Calculated properties

| Crystal | System | Functional | Remark | Result |
|---|---|---|---|---|
| amorphous HfO2 with 6.7 OH per nm² | reaction [C6H6N]* + Hf(NO3)4 → NO3* + [C6H6N]Hf(NO3)3 at a full inhibitor layer of aniline (bound by aniline + OH* → C6H6N* + H2O; 4.2 per nm²), 1.19 nm² cell, gas at 10 Pa | transition-state theory on r2SCAN+rVV10 | not checked against measurements; from a constrained structure, not a true saddle; one patch of a glass that a learned potential made; the true top may be higher; with estimated vibrations | log10 of the first-order pre-exponential factor for reaction of the adsorbed species in s⁻¹ at 250 °C 10.1; lg(k/s⁻¹) for the reaction starting from the adsorbed state, 250 °C -3.8; log10 of the reverse rate constant in s⁻¹ at 250 °C -5.1; log10 of the reactive sticking coefficient at 250 °C -17.6 |
| O-terminated TiN(111) with 1 ML O on the sites of the next N layer and H on 1/3 of the O atoms | reaction O-H* + Hf(OiPr)4 → O-Hf(OiPr)3* + iPrOH (Hf(OiPr)4 = tetraisopropoxohafnium), 1.62 nm² supercell, gas pressure 10 Pa | transition-state theory on rev-vdW-DF2//r2SCAN+rVV10 | this method missed its lab check on sticking probabilities; a lower path may exist | Arrhenius activation energy for reaction from the adsorbed state (250 °C) 0.10 eV; lg(k/s⁻¹) for the reaction starting from the adsorbed state, 250 °C 11.5; log10 of the reactive sticking coefficient at 250 °C 0.0 |